At the r2SCAN+rVV10 level, the band of the C-H stretch of CH bonded to two C and Mo (one mode per cell) at the reacting site after the step RuCp2 → Ru(C5H5)* + C5H5* on bare molybdenum (110) substrate (A$_{cell}$ = 1.1 nm²) (remark: such values missed their lab check in r2SCAN+rVV10; the product may have lower forms) shows a harmonic wavenumber of 3194 cm-1, an anharmonic wavenumber (Morse estimate) of 3065 cm-1 and a harmonic wavenumber with D in place of H of 2362 cm-1.
At the r2SCAN+rVV10 level, the band of the Ge-P stretch of PH2 bonded to Ge (one mode per cell) at the reacting site after the step PH3(g) → PH2* + H* (at two bonded surface atoms (bare Ge and bare Ge)) on otherwise H-terminated Si(110) (A$_{cell}$ = 1.3 nm²) (remark: the product may have lower forms) shows a harmonic wavenumber of 337 cm-1 and a harmonic wavenumber with D in place of H of 330 cm-1.
According to DFT (r2SCAN), $\mathrm{N_{i}}$–$\mathrm{Sc_{Al}}$ in AlN (charge -3, Cs symmetry, local vibrational mode: the 3rd highest of 3, mostly of atoms other than the defect's N) has a harmonic wavenumber of 1054 cm-1, a harmonic wavenumber (72-site cell, one k-point) of 1043 cm-1, a harmonic wavenumber (¹⁵N in place of ¹⁴N at the defect's N) of 1052 cm-1 and a harmonic wavenumber (¹⁵N in place of ¹⁴N at an N 2.33 Å from the defect's N) of 1027 cm-1.
At the DFT (PBEsol) level, the band of the antisymmetric Si-N stretch of NH bonded to two Si (mixed with the bend of NH bonded to two Si; Si-F stretch of F bonded to Si; 9 modes per cell) on β-Si3N4(0001) with 6.0 F and 6.0 NH per nm² (A$_{cell}$ = 1.5 nm²) (remark: such values missed their lab check in r2SCAN+rVV10) shows a harmonic wavenumber (intensity-weighted mean) of 940 cm-1.
At the r2SCAN+rVV10 level, the band of the Si-O stretch of O bonded to Hf and Si (one mode per cell) at the reacting site after the step Hf-O-H* + Ti(OMe)4 → Hf-O-Ti(OMe)3* + MeOH (earlier: HfCl4 binds at O-H and loses Cl as HCl, then H2O replaces the grafted group's Cl with OH, releasing HCl (three times)) on (101) surface of α-cristobalite SiO$_2$ with 4.9 Q³ silanols/nm² (A$_{cell}$ = 1.6 nm²) (remark: such values missed their lab check in r2SCAN+rVV10; the product may have lower forms) shows a harmonic wavenumber of 1045 cm-1 and a harmonic wavenumber with D in place of H of 1048 cm-1.
According to rev-vdW-DF2, the band of the O-H stretch of hydrogen-bonded OH bonded to two Hf (the higher in wavenumber of 2 such; one mode per cell) at the reacting site after the step O-H* + Si(nPr)Cl3 → O-Si(nPr)Cl2* + HCl on hydroxylated monoclinic HfO$_2$($\bar{1}$11) with terminal and bridging OH densities of 2.3 and 2.3 nm⁻² respectively (A$_{cell}$ = 1.3 nm²) (remark: such values missed their lab check in r2SCAN+rVV10; the product may have lower forms) has a harmonic wavenumber of 3224 cm-1.
At the RPBE at r2SCAN's lattice level, $\mathrm{Si_{Al}}$–$\mathrm{Ge_{Al}}$ in sapphire (Al$_2$O$_3$) (charge -2, C3 symmetry, local vibrational mode: the highest of 2, 2-fold degenerate) (remark: its lab check passed, but had no case like this) shows a harmonic wavenumber of 969 cm-1.
According to rev-vdW-DF2, the band of the O-H stretch of hydrogen-bonded OH bonded to In and Zn (one mode per cell) at the reacting site before the step O-H* + AlMe3 → O-AlMe2* + CH4 on a-InGaZnO$_4$ with 6.9 surface OH sites per nm² (A$_{cell}$ = 1.2 nm²) (remark: such values missed their lab check in r2SCAN+rVV10; one small patch, and a learned potential made the glass) has a harmonic wavenumber of 3482 cm-1.
At the HSE06 at r2SCAN's lattice level, $\mathrm{F_{O}}$–$\mathrm{B_{Mg}}$ in MgO (charge 0, Cs symmetry, local vibrational mode: the 2nd highest of 2, an asymmetric O-B-O stretch) (remark: its lab check passed, but had no case like this) shows a harmonic wavenumber of 891 cm-1.
According to r2SCAN+rVV10, a gain peak (mostly the symmetric C-H stretch of CH3 bonded to N) in the infrared difference spectrum (after less before, reacting groups only, field normal to the surface, 20 cm-1 line width) of the step S-H* + Hf(NMe2)4 → S-Hf(NMe2)3* + HNMe2 on Ge(100)-(2×1):H,SH (one of each per dimer, SH at the same end of every dimer in a row) (A$_{cell}$ = 1.3 nm²) (remark: the product may have lower forms) has a harmonic wavenumber of 2945 cm-1.
At the rev-vdW-DF2 level, the band of the skeletal bend at C bonded to Co, Ir and O (mixed with the Ir-C stretch of C bonded to Co, Ir and O; skeletal bend at Co bonded to six C and three Ir; the highest in wavenumber of 3 such; one mode per cell) at the reacting site after the step CoCp(CO)2 → Co(C5H5)(CO)* + CO* on bare iridium (111) substrate (A$_{cell}$ = 1.0 nm²) (remark: such values missed their lab check in r2SCAN+rVV10; the product may have lower forms) shows a harmonic wavenumber of 509 cm-1.
According to HSE06 at r2SCAN's lattice, $\mathrm{F_{i}}$–$\mathrm{B_{C}}$ in 4H-CSi (space group P6$_3$mc, No. 186) (4H polytype, charge +2, Cs symmetry, local vibrational mode: the 2nd highest of 2, an asymmetric Si-B-Si stretch) has a harmonic wavenumber of 1026 cm-1.
According to RPBE at r2SCAN's lattice, $\mathrm{P_{Ge}}$–$\mathrm{B_{Ge}}$ in zinc-blende GeSi (space group F$\bar{4}$3m, No. 216) (an ordered alloy, charge 0, Cs symmetry, local vibrational mode: the highest of 10) has a harmonic wavenumber (64-site cell, one k-point) of 627 cm-1.
According to DFT (r2SCAN), $\mathrm{Al_{Y}}$–$\mathrm{Al_{Y}}$ in cubic O$_3$Y$_2$ (space group Ia$\bar{3}$, No. 206) (charge 0, C1 symmetry, local vibrational mode: the 2nd highest of 3, mainly a stretch of O-Al) (remark: its lab check passed, but had no case like this; the structure may be metastable in r2SCAN; may lie within the host's longitudinal optical band) has a harmonic wavenumber of 648 cm-1 and a harmonic wavenumber (¹⁸O in place of ¹⁶O at an O 1.83 Å from the defect's Al) of 632 cm-1.
At the rev-vdW-DF2 level, the band of the O-H stretch of OH bonded to Ga (the higher in wavenumber of 2 such; one mode per cell) at the reacting site after the step O-H* + SiMe3(NMe2) → O-SiMe3* + HNMe2 on GaAs(110) fully covered with Ga–OH and As–H groups (one adsorbate per top-layer Ga or As) (A$_{cell}$ = 1.4 nm²) (remark: the product may have lower forms) shows a harmonic wavenumber of 3654 cm-1.